Simulation summary

[r²SCAN+rVV10] Br₂CdI₂Pb in C2/m, No. 12: net magnetic moment μ = 0.0 Bohr magnetons per atom
[r2SCAN] Gd3Al11 in Immm: net magnetic moment μ = 0.0 Bohr magnetons per atom
[PBE] Li2PdSn in F-43m: net magnetic moment μ = 0.0 Bohr magnetons per atom
[r2SCAN] NiZr2NbTe6 in P-1: net magnetic moment μ = 0.0 Bohr magnetons per atom
[PBE] YSc7Rh2 in Pc: net magnetic moment μ = 0.0 Bohr magnetons per atom
[r2SCAN] BIrLi in P6₃/mmc, No. 194: net magnetic moment μ = 0.0 Bohr magnetons per atom
[r²SCAN+U] Co₂CrLiO₄ in C2/c, No. 15: net magnetic moment μ = 1.1 Bohr magnetons per atom
[r2SCAN] H₂NiSnSr in P6₃/mmc, No. 194: net magnetic moment μ = 0.1 Bohr magnetons per atom
[HSE06] Li3CuMg2Se4 in I-42m: net magnetic moment μ = 0.0 Bohr magnetons per atom
[r²SCAN+rVV10] Ag₂Li₄Sn in C2/m, No. 12: net magnetic moment μ = 0.0 Bohr magnetons per atom
[r²SCAN+rVV10] ClO₄Y₃ in R3̄m, No. 166: net magnetic moment μ = 0.0 Bohr magnetons per atom
[r²SCAN+U] K₄Ni₃O₇ in C2, No. 5: net magnetic moment μ = 0.0 Bohr magnetons per atom
[r2SCAN] Br₄KMn in P1̄, No. 2: net magnetic moment μ = 0.7 Bohr magnetons per atom
[r2SCAN] Cr₂IrSi₂V₃ in Pmm2, No. 25: net magnetic moment μ = 0.0 Bohr magnetons per atom
[r2SCAN] O₆ReTi₂ in P4₂/mnm, No. 136 (remark: the magnetic order is undecided): net magnetic moment μ = 0.0 Bohr magnetons per atom
[r²SCAN+U+rVV10] RbCrBrCl2 in Ibam: net magnetic moment μ = 0.8 Bohr magnetons per atom
[r²SCAN+U] CrCs₂F₆K in Fm3̄m, No. 225 (remark: the magnetic order is undecided): net magnetic moment μ = 0.3 Bohr magnetons per atom
[r2SCAN] CuFeSe2 in P-42m: net magnetic moment μ = 0.0 Bohr magnetons per atom
[r²SCAN+rVV10] AsI₃Ra₃ in I4₁32, No. 214: net magnetic moment μ = 0.0 Bohr magnetons per atom
[PBEsol] L21 Au₂InTh: net magnetic moment μ = 0.0 Bohr magnetons per atom
[r²SCAN+rVV10] GePdSe in Pca2₁, No. 29: net magnetic moment μ = 0.0 Bohr magnetons per atom
[r²SCAN+rVV10] LiAg3TiSe4 in P-43m: net magnetic moment μ = 0.0 Bohr magnetons per atom
[r²SCANh] matlockite-type ClEuO: net magnetic moment μ = 2.0 Bohr magnetons per atom
[r2SCAN] Be₃KLi₂P₃ in P6₃/mmc, No. 194: net magnetic moment μ = 0.0 Bohr magnetons per atom
[r2SCAN] CaGeO₅Ti in C2/c, No. 15: net magnetic moment μ = 0.0 Bohr magnetons per atom
[r2SCAN] CeNi3B2 in P6/mmm: net magnetic moment μ = 0.2 Bohr magnetons per atom
[r²SCAN+D4] Cl₃H₃NP in Pmn2₁, No. 31: net magnetic moment μ = 0.0 Bohr magnetons per atom
[r²SCAN+rVV10] AlInTe₄Zn in I4̄, No. 82: net magnetic moment μ = 0.0 Bohr magnetons per atom
[r2SCAN] Ta3O4 in P-31m: net magnetic moment μ = 0.0 Bohr magnetons per atom
[r²SCAN+rVV10] Pr2BC in C2/m (remark: 4f moments left out): net magnetic moment μ = 0.0 Bohr magnetons per atom
[HSE06] BaCu₂GeO₄ in I222, No. 23: net magnetic moment μ = 0.0 Bohr magnetons per atom
[r²SCAN+rVV10] Cs2RbInCl6 in Fm-3m: net magnetic moment μ = 0.0 Bohr magnetons per atom